First-principles data

compound, method, remark, migration barrier of the pair of substitutional Ge and a vacancy on Al sites (along [1-10]) [eV], migration barrier of the pair of substitutional Ge and a vacancy on Al sites (along [11-4]) [eV], migration barrier of the Ge interstitial or interstitialcy (along [1-10]) [eV], migration barrier of the Ge interstitial or interstitialcy (along [11-4]) [eV]
Ge grain boundary diffusion along the Σ9 (221)[1-10] symmetric tilt boundary in fcc Al, RPBE, the same calculation in r2SCAN missed its lab check, 0.23, 0.37, 0.28, 0.53